{"compound": "rocksalt PbSe", "space_group": "Fm-3m", "system": "substitutional niobium on the lead site (Nb_Pb)", "method": "DD-RSH-CAM", "distance from the Nb atom to its nearest neighbour, Se (charge +3) [Å]": 2.59, "displacement of the Nb atom from the lattice site (charge +3) [Å]": 0.00, "distance from the Nb atom to its nearest neighbour, Se (charge +2) [Å]": 2.59, "displacement of the Nb atom from the lattice site (charge +2) [Å]": 0.00, "distance from the Nb atom to its nearest neighbour, Se (charge +1) [Å]": 2.69, "displacement of the Nb atom from the lattice site (charge +1) [Å]": 0.04}
{"compound": "MgZnSe2", "space_group": "P-4m2", "system": "Nb on Zn's site, an ordered alloy", "method": "HSE06", "distance from the Nb atom to its nearest neighbour, Se (charge +3) [Å]": 2.41, "displacement of the Nb atom from the lattice site (charge +3) [Å]": 0.01, "distance from the Nb atom to its nearest neighbour, Se (charge +2) [Å]": 2.46, "displacement of the Nb atom from the lattice site (charge +2) [Å]": 0.01, "distance from the Nb atom to its nearest neighbour, Se (charge +1) [Å]": 2.54, "displacement of the Nb atom from the lattice site (charge +1) [Å]": 0.01}